DFT results

tetragonal Mn₂Co₄In₃Ga₃ (I4/mmm) was studied in PBEsol, where its density equals 9.156 g/cm³, its mean distance to the nearest neighbour equals 2.585 Å, its lattice constant a equals 4.080 Å, its lattice constant c equals 19.60 Å, its mean distance from Ga to its 8 nearest neighbours equals 2.615 Å and its mean distance from In to its 8 nearest neighbours equals 2.614 Å. tetragonal CaCuGa₂Ge (I4mm) was studied in r2SCAN, where its density equals 5.723 g/cm³, its mean distance to the nearest neighbour equals 2.557 Å, its lattice constant a equals 4.108 Å, its lattice constant c equals 10.86 Å and its mean distance from the Cu site to its 5 nearest neighbours equals 2.442 Å. monoclinic Fr₂CsI₃Cl₆ (C2/m) was studied in r2SCAN, where its density equals 4.370 g/cm³, its mean distance to the nearest neighbour equals 2.843 Å, its lattice constant a equals 17.08 Å, its lattice constant b equals 6.414 Å, its lattice constant c equals 8.499 Å and its β of the conventional cell equals 106.8 °. Within r2SCAN, cubic ZnSc₂Au (Fm-3m) is found to have a density of 7.717 g/cm³, a mean distance to the nearest neighbour of 2.909 Å, a lattice constant a of 6.718 Å and a mean distance from the Zn site to its 8 nearest neighbours of 2.909 Å. cubic Lu₄O (Pm-3m) was studied in PBEsol, where its density equals 11.30 g/cm³, its mean distance to the nearest neighbour equals 2.556 Å, its lattice constant a equals 4.721 Å and its mean distance from the Lu site to its first shell of neighbours equals 3.012 Å. Within HSE06+D3, CaAgSCl (R-3m) is found to have a density of 3.829 g/cm³, a mean distance to the nearest neighbour of 2.686 Å, a lattice constant a of 4.152 Å, a lattice constant c of 37.56 Å and a mean distance from the S site to its 7 nearest neighbours of 2.732 Å. rhombohedral Sr₂CuO₂I (R-3m) was studied in r2SCAN, where its density equals 4.575 g/cm³, its mean distance to the nearest neighbour equals 2.294 Å, its lattice constant a equals 4.108 Å, its lattice constant c equals 29.63 Å and its mean distance from the I site to its 6 nearest neighbours equals 3.467 Å. monoclinic V₃Si₂Ge₄ (C2) was studied in r2SCAN, where its density equals 6.696 g/cm³, its mean distance to the nearest neighbour equals 2.533 Å, its lattice constant a equals 4.696 Å, its lattice constant b equals 8.137 Å, its lattice constant c equals 6.484 Å and its β of the conventional cell equals 90.01 °. Y2CuPt (Fm-3m) was studied in r2SCAN, where its density equals 8.665 g/cm³, its mean distance to the nearest neighbour equals 3.006 Å, its lattice constant a equals 6.942 Å and its mean distance from the Pt site to its 8 nearest neighbours equals 3.006 Å. Within HSE06, tetragonal Mg₂SiGeAs₄ (I-4) is found to have a density of 3.873 g/cm³, a mean distance to the nearest neighbour of 2.434 Å, a lattice constant a of 5.943 Å, a lattice constant c of 10.90 Å and a mean distance from the Si site to its 4 nearest neighbours of 2.358 Å. monoclinic ordered Hf₀.₅Zr₀.₅O₂ (Pc) was studied in r2SCAN, where its density equals 7.916 g/cm³, its mean distance to the nearest neighbour equals 2.080 Å, its lattice constant a equals 5.134 Å, its lattice constant b equals 5.204 Å, its lattice constant c equals 5.312 Å and its β of the conventional cell equals 99.42 °. Within r2SCAN, monoclinic Cu₂Sc₂SO₃ (Cm) is found to have a density of 4.548 g/cm³, a mean distance to the nearest neighbour of 1.963 Å, a lattice constant a of 11.41 Å, a lattice constant b of 3.337 Å, a lattice constant c of 5.707 Å and a β of the conventional cell of 92.86 °. Within r2SCAN, tetragonal Sr₃PbS₄ (P4/mmm) is found to have a density of 4.536 g/cm³, a mean distance to the nearest neighbour of 3.004 Å, a lattice constant a of 4.260 Å, a lattice constant c of 12.07 Å and a mean distance from the S site to its 6 nearest neighbours of 3.014 Å. triclinic BaPtSe₆ (P-1) was studied in HSE06, where its density equals 4.841 g/cm³, its mean distance to the nearest neighbour equals 2.486 Å, its lattice constant a equals 5.905 Å, its lattice constant b equals 6.164 Å, its lattice constant c equals 8.034 Å and its mean distance from the Se site to its first shell of neighbours equals 2.387 Å. Within r2SCAN, zinc-blende AlP (F-43m) (+2% uniaxial strain along [110]) is found to have a density of 2.326 g/cm³, a mean distance to the nearest neighbour of 2.370 Å, a shortest distance from P to its first shell of neighbours of 2.370 Å, a longest distance from P to its first shell of neighbours of 2.385 Å and a mean transverse strain of -0.503 %. Measurements on unstrained AlP (zincblende, F-43m) find a density of 2.424 g/cm³ (calculated from unit cell). Within r2SCAN, tetragonal Ti₃WZn₂ (P4/mmm) is found to have a density of 8.110 g/cm³, a mean distance to the nearest neighbour of 2.718 Å, a lattice constant a of 3.189 Å, a lattice constant c of 9.228 Å and a mean distance from the Zn site to its 14 nearest neighbours of 2.920 Å. Within HSE06, orthorhombic Si₂ZrTiO₈ (Imm2) is found to have a density of 4.645 g/cm³, a mean distance to the nearest neighbour of 1.793 Å, a lattice constant a of 6.182 Å, a lattice constant b of 6.382 Å, a lattice constant c of 5.858 Å and a mean distance from the Si site to its 6 nearest neighbours of 1.825 Å. Within r2SCAN, cubic CsK₂Sb (-2% (001) biaxial strain) is found to have a density of 3.497 g/cm³, a mean distance to the nearest neighbour of 3.718 Å, a shortest distance from K to its first shell of neighbours of 3.718 Å, a longest distance from K to its first shell of neighbours of 3.718 Å and a strain normal to the (001) plane of 1.803 %. tetragonal Au₂ZnSnTe₄ (I-42m) was studied in r2SCAN, where its density equals 7.154 g/cm³, its mean distance to the nearest neighbour equals 2.709 Å, its lattice constant a equals 6.301 Å, its lattice constant c equals 12.72 Å and its mean distance from the Au site to its 4 nearest neighbours equals 2.722 Å. monoclinic Ba₂CaSnS₄ (P2/m) was studied in r2SCAN, where its density equals 4.099 g/cm³, its mean distance to the nearest neighbour equals 2.994 Å, its lattice constant a equals 7.444 Å, its lattice constant b equals 4.314 Å, its lattice constant c equals 7.511 Å and its β of the conventional cell equals 109.4 °. hexagonal YAu₃B₂ (P6/mmm) was studied in r2SCAN, where its density equals 12.53 g/cm³, its mean distance to the nearest neighbour equals 2.483 Å, its lattice constant a equals 5.731 Å, its lattice constant c equals 3.269 Å and its mean distance from the Au site to its 4 nearest neighbours equals 2.325 Å. Within r2SCAN, orthorhombic TaNbPt₃ (Cmcm) is found to have a density of 17.82 g/cm³, a mean distance to the nearest neighbour of 2.780 Å, a lattice constant a of 3.980 Å, a lattice constant b of 20.21 Å, a lattice constant c of 3.981 Å and a mean distance from the Pt site to its 12 nearest neighbours of 2.839 Å. tetragonal ZrAuCd₂ (P4/mmm) was studied in r2SCAN, where its density equals 10.54 g/cm³, its mean distance to the nearest neighbour equals 2.967 Å, its lattice constant a equals 4.196 Å, its lattice constant c equals 4.590 Å and its mean distance from the Cd site to its 12 nearest neighbours equals 3.062 Å. rhombohedral Ca₂RuZn₃ (R-3m) was studied in r2SCAN, where its density equals 5.620 g/cm³, its mean distance to the nearest neighbour equals 2.826 Å, its lattice constant a equals 5.437 Å, its lattice constant c equals 13.07 Å and its mean distance from the Ru site to its 6 nearest neighbours equals 2.684 Å. Within r2SCAN+D3(BJ), tetragonal Fe₃CoS₄ (I-42m) is found to have a density of 4.712 g/cm³, a mean distance to the nearest neighbour of 2.135 Å, a lattice constant a of 5.015 Å, a lattice constant c of 9.939 Å, a mean distance from Fe to its 4 nearest neighbours of 2.138 Å and a mean distance from Co to its 4 nearest neighbours of 2.162 Å. Ta4WV (P4/mmm) was studied in r2SCAN, where its density equals 15.71 g/cm³, its mean distance to the nearest neighbour equals 2.760 Å, its lattice constant a equals 3.223 Å, its lattice constant c equals 9.759 Å and its mean distance from the V site to its 8 nearest neighbours equals 2.740 Å. Within PBEsol, Eu2FeH6 (Fm-3m) (-1% biaxial strain in the (001) plane) is found to have a density of 6.823 g/cm³, a mean distance to the nearest neighbour of 1.811 Å, a shortest distance from Fe to its first shell of neighbours of 1.614 Å, a longest distance from Fe to its first shell of neighbours of 1.615 Å and a strain normal to the (001) plane of 0.575 %. rhombohedral TlSnBr₃ (R-3) was studied in rVV10, where its density equals 4.895 g/cm³, its mean distance to the nearest neighbour equals 3.061 Å, its lattice constant a equals 7.841 Å, its lattice constant c equals 21.51 Å and its mean distance from the Br site to its first shell of neighbours equals 3.013 Å. Within HSE06, orthorhombic Ba₂PtO₄ (Pbam) is found to have a density of 7.905 g/cm³, a mean distance to the nearest neighbour of 2.206 Å, a lattice constant a of 6.434 Å, a lattice constant b of 10.35 Å, a lattice constant c of 3.368 Å and a mean distance from the Ba site to its 7 nearest neighbours of 2.702 Å. Within r2SCAN, triclinic ordered Y₂Se₂.₅S₀.₅ (P-1) is found to have a density of 4.603 g/cm³, a mean distance to the nearest neighbour of 2.799 Å, a lattice constant a of 6.977 Å, a lattice constant b of 6.982 Å, a lattice constant c of 7.009 Å and a mean distance from Se to its 4 nearest neighbours of 2.853 Å. orthorhombic BaZnPt₂O₆ (Amm2) was studied in r2SCAN (remark: doubtful: two programs disagree under PBEsol), where its density equals 8.918 g/cm³, its lattice constant c equals 10.54 Å and its mean distance from the Zn site to its 8 nearest neighbours equals 2.563 Å. Within r2SCAN, monoclinic Ba₂AuIn₃ (Cm) is found to have a density of 7.258 g/cm³, a mean distance to the nearest neighbour of 3.126 Å, a lattice constant a of 11.93 Å, a lattice constant b of 5.061 Å, a lattice constant c of 8.395 Å and a β of the conventional cell of 132.5 °.